PET-OMat-S (machine-learned potential) gives Fe7Co [Cmmm] (+2.4% shear strain between [010] and [001]) a strain energy of 1.154 meV/atom and a shearing stress of 1.362 GPa. PET-OMat-S (machine-learned potential) gives trigonal Na2LiClBr2 [P3m1] ((0001)-plane biaxial strain: -1%) a strain energy of 0.667 meV/atom and a half-trace of the in-plane stress tensor (compression negative) of -0.447 GPa.